DFT results

HSE06 gives a freestanding sheet of MoSeTe a computed E_gap of 1.91 eV.
PBEsol predicts that orthorhombic VFeAs2 [Pmn21] has a computed E_gap of 0.00 eV.